Calculations on the reaction HI* → H* + I* on Ir(111) precovered with 1.9 hfac per nm² (1.61 nm² cell, hfac: hexafluoroacetylacetonate) with rev-vdW-DF2 (remark: not checked against measurements) yield a reaction energy E_rxn, non-interacting separate adsorbates of -1.59 eV.

Calculations on CH3OH* → CH3O* + H* on Rh(211) precovered with 5.6 Cl/nm² (1.07 nm² cell) with r2SCAN+rVV10//rev-vdW-DF2 (remark: not checked against measurements; the slab's lower magnetic state isn't used) yield a reaction energy E_rxn, non-interacting separate adsorbates of 0.34 eV.

With rev-vdW-DF2, we obtain for the reaction Ni(tmeda)(C2H5)Cl* → Ni(tmeda)(C2H4)Cl* + H* on Al-terminated NiAl(100) (tmeda: tetramethylethylenediamine) (remark: this method puts whole depositions too far uphill; a bond is so stretched that an adsorbate may be little more than its pieces; a pose with a barely broken bond is lower) a reaction energy E_rxn, non-interacting separate adsorbates of -1.06 eV.